DFT results

| compound | symmetry | functional | result |
|---|---|---|---|
| EuNi2Ga3 | Cmcm | r2SCAN meta-GGA | volume 16.4 Å³ per atom |
| K3BS3 | P21/c, monoclinic | diffusion Monte Carlo on cohesion (with LDA's fixed nodes) | cohesive energy by diffusion Monte Carlo 3.74 eV per atom |